PBE run on PdCo(11-20) (#166), 5.4 Å film finished: net moment = 1.13 μB per atom
HSE06 run on CoMnBa2O6 (#164) (remark: doubtful: the run may have ended in a false, metastable or unconverged electronic or spin state) finished: net moment = 0.20 μB per atom
PBE run on VTaO4 (Cmmm) finished: net moment = 0.33 μB per atom
revPBE run on MnLaSi (#129) finished: net moment = 0.61 μB per atom [expt.: saturation moment per atom 0.08 μB (PbFCl type)]